DFT results

| Formula | Case | Theory | Remark | Mean energy of the minority-spin Pb s level in the conduction band (above the valence band edge) [eV] | Bottom of the minority-spin Pb s level in the conduction band (above the valence band edge) [eV] | Top of the minority-spin Pb s level in the conduction band (above the valence band edge) [eV] | Filling of the minority-spin Pb s level in the conduction band [%] | Share on Pb of the minority-spin Pb s level in the conduction band [%] |
|---|---|---|---|---|---|---|---|---|
| Pb-doped In2O3 (Ia-3, 6.25% of In sites substituted, 1.9×10²¹ cm⁻³) | ordered neutral dopants, site CN = 6 (O neighbors), undoped-host lattice (r2SCAN), site sym. 2, w/o SOC | TASK on r²SCAN geometries | not checked against measurements; another form is close in energy, and other methods may prefer it; its carriers are neither clearly free nor bound | 3.00 | 2.69 | 3.12 | 0.0 | 36 |